According to r²SCAN, Mg$_{5}$Ag$_{2}$Sb$_{4}$ (No. 35) has a magnetization M of 0.00 μ_B/atom.

According to HSE06, SiSeS (No. 59) has a calculated direct gap E$_{g}$^dir of 2.03 eV and a calculated band gap with SOC of 1.48 eV.

According to r2SCAN+rVV10, NaGaSnP$_{2}$ (No. 186) has a bulk modulus B of 51 GPa.

At the r2SCAN+rVV10 level, CsMo$_{3}$O$_{9}$ (No. 191) shows a shear modulus of 111 GPa and a Young's modulus E of 278 GPa.